DFT results

formula & space group & case & theory & remark & surface formation energy [J m-2] & experiment \\
\hline
B4N3P(010) & No. 8 & t_film = 3.9 Å & DFT (PBEsol) & - & 2.0 & - \\
CuPt-ordered InGaSb2(11-20) & - & t_film = 9.1 Å & r2SCAN meta-GGA & - & 0.5 & - \\
Sn2F3I(110) & No. 63 & t_film = 4.1 Å & PBEsol+D3 & - & 0.3 & - \\
Al3As2Bi(100) & No. 119 & t_film = 10.4 Å & DFT (PBEsol) & - & 0.6 & - \\
Ti2GaAs3(11-20) & No. 187 & t_film = 7.2 Å & DFT (PBE) & - & 0.7 & - \\
fcc Co(111) & - & t_film = 22.1 Å & MEAM (force field) & - & 2.1 & Co (Fm-3m): mean surface energy = 1.95 J/m² (solid-vapour, near melting point) \\
Zn3S2Se(11-20) & No. 156 & t_film = 7.7 Å & Stillinger-Weber (force field) & - & 1.1 & - \\
FePtSi2 & P21 & (001) surface, 9.3 Å film & DFT (PBEsol) & doubtful & 1.9 & - \\